Computed values

With r2SCAN, we obtain for the rock-salt TiN(001) / hcp Ru(0001) junction (listed from the bottom up, matched at 11:16 surface cells, strained by up to 1.5%, each crystal's close-packed rows turned from the last one's by 4°) (remark: an idealized interface; a lower structure may exist) an interlayer spacing (between the lower TiN and the upper Ru) of 2.25 Å, a d_min(N–Ru) across the lower TiN/upper Ru interface of 2.17 angstrom and a d_min(Ti–Ru) across the lower TiN/upper Ru interface of 2.44 angstrom. With HSE06, we obtain for Na on In's site in ZnInGaO4 in R3m (ordered model, charge -2) (remark: its small supercell probably lowers the symmetry) a Na self-force constant along the softest principal axis of 2.8 eV/Å², a middle eigenvalue of the on-site force-constant matrix of Na of 5.7 eV/Å² and an on-site force constant of Na along the stiffest direction of 5.8 eV/Å². With HSE06 (partly with r2SCAN force constants) + T-matrix and Boltzmann transport, we obtain for B at the Ge position in zinc blende Ge0.5Si0.5 in #216 (ordered model, q = -1, n_def = 1×10²⁰ cm⁻³, without phonon-carrier scattering) (remark: the same calculation in r2SCAN missed its lab check on dopants that give free carriers; the real, disordered material conducts heat much less well) a mean rate of pure mass-difference scattering of phonons by defects at 0.5 THz of 0.0067 ns⁻¹, a mean rate of pure mass-difference scattering of phonons by defects at 1 THz of 0.11 ns⁻¹, a mean rate of pure mass-difference scattering of phonons by defects at 1.5 THz of 0.53 ns⁻¹, a mean rate of pure mass-difference scattering of phonons by defects at 2 THz of 1.8 ns⁻¹, a mean rate of pure mass-difference scattering of phonons by defects at 3 THz of 14 ns⁻¹ and a mean rate of pure mass-difference scattering of phonons by defects at 4 THz of 58 ns⁻¹. With PBE0-D3(BJ)/SMD//B3LYP-D4, we obtain for HF-mediated Al–Sb bond scission in the AlSb model cluster Al(OH)2(H2O)-SbH2 in water (plus 3 explicit H2O, etchant conc. 1 M, route beginning with attachment of the incoming group to the metal) (remark: this method missed its lab check; includes the metal's uptake of water; the metal may hold too few waters) a Gibbs free energy of the reactant complex relative to the separated reactants at 25 °C of -20.8 kJ/mol, a relative Gibbs energy of TS1 (Al-F bond forming and H transfer, 25 °C, separated reactants taken as zero) of 21.1 kJ/mol, a G_rel of the 1st intermediate (intact bond, new metal-bound group other than H2O, T = 25 °C, referenced to separated reactants) of -49.4 kJ/mol, a Gibbs free energy of TS2 (Al–Sb bond cleavage) relative to the separated reactants at 25 °C of -17.7 kJ/mol, a Gibbs energy of the second intermediate relative to the separated reactants (with the bond broken and a new group other than water on the metal, 25 °C) of -34.9 kJ/mol and a Gibbs free energy of TS3 (H transfer) relative to the separated reactants at 25 °C of -30.2 kJ/mol. With HSE06, we obtain for Si on Hf's site in HfZrO4 in P-1 (an ordered alloy) (remark: the carriers may be the host's own; a charge may not be stable) a most positive stable charge state of 4 e. With r2SCAN, we obtain for F at an interstitial site next to Al at the Zr position in monoclinic ZrO2 in #14 (charge state -2, at the O site coordinated by 3 Zr at 2.05–2.16 Å) (remark: such values missed their lab check) an initial-state chemical shift of the oxygen 1s binding energy for one atom 3.2 Å from the centre of the defect, referenced to the perfect lattice of -0.48 eV, an initial-state chemical shift of the oxygen 1s binding energy for one atom 3.3 Å from the centre of the defect, referenced to the perfect lattice of -0.38 eV, an initial-state chemical shift of the oxygen 1s binding energy for one atom 3.5 Å from the centre of the defect, referenced to the perfect lattice of -0.49 eV, an initial-state chemical shift of the oxygen 1s binding energy for one atom 3.7 Å from the centre of the defect, referenced to the perfect lattice of -0.37 eV and an initial-state chemical shift of the oxygen 1s binding energy for one atom 3.8 Å from the centre of the defect, referenced to the perfect lattice of -0.54 eV. Calculations on a vacancy on the B sublattice in cubic BN (charge -1, spin 1, about Cs symmetry, nucleus: N with 4 B at 1.56 to 1.58 Å, 2.44 Å from the atom with the most spin, mean of 2 alike) with r2SCAN on HSE06 geometries yield a quadrupolar coupling constant C_Q for nitrogen-14 of 0.13 MHz and a net unpaired spin inside the atomic Voronoi polyhedron of 0.040 electrons. Calculations on O segregated to the coincidence interface between Ir(111) and TiN(001) (A = 1.02 nm² per solute, coincidence lattice of 16:11 surface meshes, azimuthal rotation 4.3°, TiN strained by 3.6% and 0.3%) with r2SCAN (remark: not checked against measurements; an idealized interface, with no sites tried inside the TiN) yield a ΔE_seg (free surface) for a solute moving from a bulk Ir substitutional site onto the Ir fracture surface, negative if bound of -3.75 eV. Calculations on [AlMe2(OiPr)]2 adsorbed on hydroxylated α-Al2O3(0001), with 15.3 bridging OH per nm² (coverage 0.73 per nm², intact) with r2SCAN+rVV10 yield an adsorbate net charge from Bader analysis of 0.01 e and an E_vac(after adsorption) − E_vac(before adsorption) of 0.20 eV. Calculations on H trapped at a vacancy of Si in VSi2 in P6222 with r2SCAN+rVV10 on rescaled r2SCAN geometries (remark: not checked against measurements) yield a log10 of the vacancy concentration per host atom required to trap 50% of the H at 100 °C of -15.3, a log10 of the vacancy concentration per host atom required to trap 50% of the H at 400 °C of -8.8 and a log10 of the vacancy concentration per host atom required to trap 50% of the H at 800 °C of -5.8. Calculations on a Zn atom (neighbours O at 1.91, 1.97, 1.97 and 2.07 Å; nearest metal Zn at 2.78 Å; 2.85 Å from the defect) at interstitial H (charge 0; as H on metal; nearest metals Zn at 1.7 Å, In at 2.0 Å, Zn at 2.8 Å, Zn at 2.9 Å and Zn at 3.0 Å) in amorphous In-Ga-Zn-O (In:Ga:Zn = 2:1:3) with HSE06 on r2SCAN geometries (remark: a learned potential made the glass; the structure isn't a minimum in HSE06; this form is never the stable one in HSE06) yield a s-projected atomic spin population (PAW sphere) of -0.001 electrons, a p-orbital spin population in the atom's PAW sphere of -0.002 electrons and a net spin of d character in the atom's projector augmented-wave sphere of 0.001 electrons. Calculations on the 180° domain wall on (21-30) in wurtzite AlN (an IDB* with a kink every 2½ cells, whose step moves those kinks, at +4% biaxial strain across the polar axis) with LDA on r2SCAN+rVV10 geometries (remark: not checked against measurements) yield an areal energy density of the domain wall of 239 mJ/m² and a domain-wall motion barrier per unit wall area of 117.2 mJ/m². With CCSD(T)//ωB97X-D3(BJ), we obtain for the gas-phase ion-pair dissociation e⁻ + AsClBr → AsCl⁺ + Br⁻ + e⁻ (remark: not checked against measurements) a minimum energy thermochemically required for the reaction at 0 K of 8.20 eV. With r2SCAN+rVV10, we obtain for the reaction N-[C3H7Cl2Si]* + MoO2Cl2 → N-MoOCl2(O[C3H7Cl2Si])* at a full inhibitor layer of trichloro(propyl)silane (bound by Si(nPr)Cl3 + H* → SiC3H7Cl2* + HCl; 2.6 per nm²), less one molecule per cell, on amorphous Si3N4 with surface densities of 4.3 NH2 and 4.3 NH per nm² (simulation cell cross-section 1.16 nm²) (remark: an unconfirmed saddle; one patch of a glass that a learned potential made; the slab has a lower form) a Si–O distance between the reacting atoms in the transition state of 1.98 angstrom, a Mo–N distance between the reacting atoms in the transition state of 2.80 angstrom and a Si–N distance between the reacting atoms in the transition state of 1.82 angstrom. Calculations on the reaction SiH2CH3* → SiHCH3* + H* on Si-terminated TiSi(210) (axes b < c < a) with RPBE//rev-vdW-DF2 (remark: not checked against measurements) yield a reaction energy with each species adsorbed separately of 0.17 eV. With CCSD(T)//ωB97X-D3(BJ), we obtain for the reaction CCl2I(g) → CCl2(g) + I(g) (remark: not checked against measurements) a bond dissociation energy at 0 K of 1.53 eV. Calculations on a free-standing 0.95 nm diameter [10-10] nanowire of Os in P63/mmc (24 atoms per repeat) with RPBE on rescaled r2SCAN geometries (remark: functionals differ widely on its moments) yield a largest local magnetic moment on any atom of 0.25 Bohr magnetons, a minimum atomic magnetic moment m_min (negative when opposite to the largest moment) of 0.00 Bohr magnetons and a sum of local magnetic moments per 24-atom cell of 1.58 Bohr magnetons. With ωB97M-V/SMD//B3LYP-D4, we obtain for TS1 (B(OH)2-OB(OH)2 + H3PO4, B–O cleavage, B2O3 cluster model, aq.) (3 further explicit waters, etchant at 1 mol/L, associative path; at this point: B-O forms) a WBI(B–O_leaving) of 0.82, an IAO net charge q(B) of the central atom of 0.90 e, a net atomic charge of the leaving O from IAO population analysis of -0.74 e and a bond order (Wiberg) of the nascent B–O bond of 0.36. With ωB97M-V//ωB97X-D3(BJ), we obtain for the gas-phase dissociation LuF3⁺ → LuF2⁺ + F (remark: not checked against measurements) a D(0 K) of 0.92 eV. Calculations on wurtzite GaN containing 33.3 at.% indium relative to total cations ((0001)-oriented film at 0% biaxial strain, single Ga32In16N48 special quasirandom structure, monodomain) with PBEsol (remark: not checked against measurements) yield an e33 of 0.91 C/m2, an e31 of -0.49 C/m2, an e15 of -0.34 C/m2 and a substrate-clamped piezoelectric coefficient (e31,f) of -0.77 C/m2. Calculations on the reaction SiH3CH3(g) → SiH2CH3* + H* (dissociative adsorption) at the two atoms of the upper terrace's last dimer (bare Si and bare Si) on clean Si(001)-(2×1) terraces separated by rebonded SB steps (periodic surface cell, 4.73 nm²) with RPBE//r2SCAN+rVV10 (remark: r2SCAN+rVV10 missed its lab check on barriers; a structure isn't fully relaxed; the steps were kept buckled, though a level form with spins is lower in some methods) yield a forward reaction barrier from the adsorbed state of 0.25 eV and an E_a,overall (largest energy increase from any state to a later one) of 0.28 eV. With ωB97M-V/SMD//B3LYP-D4, we obtain for the cleavage of the Sc–N bond by aqueous OH⁻ in the Sc(OH)2(H2O)-NHSc(OH)2(H2O) cluster model of ScN (3 additional explicit water molecules, 1 M etchant, hydrolysis) (remark: this method missed its lab check; the metal has fewer neighbors than in many solids, so may react far more easily than its film; the metal may hold too few waters; ωB97M-V's barriers on metals are below measured ones; forms with a further bridge, which can be much lower, were left out) an electronic part (gas phase) of the Gibbs activation barrier at 25 °C of 61.2 kJ/mol, a continuum solvation contribution to the Gibbs energy of activation at 25 °C of -13.1 kJ/mol, a ΔZPVE term in ΔG‡ (25 °C) of -6.0 kJ/mol, a thermal correction to ΔH‡ at 25 °C (ZPE not included) of -2.7 kJ/mol and a −TΔ‡S (25 °C) of 4.6 kJ/mol. Calculations on a Zn atom (bonded to 4 O; 3.95 Å from the defect) at an O vacancy (charge 0; the missing O was bonded to 4 Zn; nearest metals Zn at 1.5 Å, Zn at 1.7 Å, Zn at 2.0 Å, Zn at 2.1 Å and Zn at 2.8 Å) in amorphous Ga-Zn oxide (Ga:Zn = 1:5) with HSE06 on r2SCAN geometries (remark: such values missed their lab check; a learned potential made the glass) yield a ⁶⁷Zn C_Q of -15.5 MHz. With HSE06, we obtain for interstitial N in wurtzite GaN in P63mc (charge +2, spin 1/2, about C1 symmetry, nucleus: N with 1 N at 1.18 Å and 2 Ga at 2.05 Å, part of the defect, 1.18 Å from the atom with the most spin) a p-orbital spin population in the atom's PAW sphere of 0.160 electrons. Calculations on a vacancy of O at the 180° domain wall on (010) in polar orthorhombic (Pca21) HfO2 (with the tetragonal pattern reversed and the polar layers in register, which is locally Pbca, charge +2, defect at (0.25, 0.75, 0.25) of the non-polar parent's cell, 3-fold O site, one defect per 106 Å² of wall, wall moving with oxygen crossing the cation plane) with r2SCAN on r2SCAN+rVV10 geometries (remark: not checked against measurements) yield a pristine-wall migration barrier for the same area of wall of 1.609 eV. With r2SCAN+rVV10//rev-vdW-DF2, we obtain for antifluorite Rh2P (remark: not checked against measurements) a formation free energy at 200 °C with harmonic phonons, referenced to solid Rh and black phosphorus of -0.825 eV atom⁻¹, a formation free energy at 300 °C with harmonic phonons, referenced to solid Rh and black phosphorus of -0.823 eV atom⁻¹ and a formation free energy at 400 °C with harmonic phonons, referenced to solid Rh and black phosphorus of -0.820 eV atom⁻¹. With HSE06 ΔSCF, we obtain for a Si atom (bonded to 3 O at 1.60 to 1.65 Å and 1 Si at 2.31 Å; 1.3 Å from the defect's centre; 2.1 Å into the amorphous SiO2 from the interface) at an O vacancy (charge 0; 2.5 Å into the amorphous SiO2 from the interface) in a stack of SiO2 on (110)-oriented Si (remark: atoms' shifts narrowly missed their lab check; one small model of the interface; the frozen core made Si's shifts 12% too large in test molecules) a Si 2p CLS vs. the same atom with the defect absent of -0.77 eV. With r2SCAN+rVV10, we obtain for the removal of one surface atom as Mo(g) on Mo(110) + 0.5 ML O (2×1, 3-fold hollow) + 3.6 Cl(ads) per nm² (1.12 nm^2 surface supercell) (remark: not checked against measurements; a rebuilt layer, which a real surface needn't reach; an upper bound) an energy cost of removal at the easiest site found, with any ligands abstracted from the surface of 6.75 eV. Calculations on the gas-phase reaction Ni(allyl)Cp + SiH2Cl2 → NiHCp + SiHCl2CH2CHCH2 with transition-state theory with Eckart tunneling on ωB97M-V//ωB97X-D3(BJ) (remark: not checked against measurements; needs a change of spin, so may be far slower) yield a log10 reaction probability per collision (100 °C, triplet channel, high-pressure limit) of -16.3, a log10 reaction probability per collision (200 °C, triplet channel, high-pressure limit) of -14.1, a log10 reaction probability per collision (300 °C, triplet channel, high-pressure limit) of -12.6 and a log10 reaction probability per collision (400 °C, triplet channel, high-pressure limit) of -11.5. With transition-state theory on r2SCAN+rVV10, we obtain for HfCl4 adsorbed on a full inhibitor layer of acetic acid (bound by AcOH + OH* → C2H3O2* + H2O; 3.8 per nm²), less one molecule per cell, on disordered RuO2 layer on Ru(0001), with 3.8 OH per nm² (a model of ruthenium's native oxide) (1.57 nm² cell) (remark: not checked against measurements; a better pose may have been missed; one patch of a glass that a learned potential made; the reference layer relaxed to a lower form; with estimated vibrations) an Arrhenius activation energy of molecular desorption at 250 °C of 1.77 eV, a log10 of the prefactor of molecular desorption in s⁻¹ at 250 °C of 18.7, a decadic logarithm of the molecular desorption rate constant in s⁻¹ at 150 °C of -2.4, a decadic logarithm of the molecular desorption rate constant in s⁻¹ at 250 °C of 1.6 and a decadic logarithm of the molecular desorption rate constant in s⁻¹ at 350 °C of 4.4. Calculations on a surface Ru atom (bonded to O and 9 Ru, and to Cl of the adsorbate; 1.1 Å below the adsorbate-free surface's top heavy atom; one of 2 alike) beside reacted SOCl2 (split into OS (on Ru) and 2 × Cl (on Ru)) on Ru(0001) with one hcp-bound O atom per four top-layer Ru atoms (2×2 periodicity) (adsorbed at an areal density of 0.99/nm²) with PBEsol ΔSCF on r2SCAN+rVV10 geometries (remark: other products may be lower) yield a Ru 3d5/2 core-level binding energy (CLBE, Fermi-level reference, aligned to one measured peak) of 280.12 eV and a Ru 3d5/2 BE shift from the substrate signal of 0.13 eV. Calculations on the gas-phase ion-pair formation e⁻ + AlH2(NEt2) → AlH(NEt2)⁺ + H⁻ + e⁻ with ωB97M-V//ωB97X-D3(BJ) (remark: not checked against measurements) yield a minimum energy thermochemically required for the reaction at 0 K of 8.88 eV.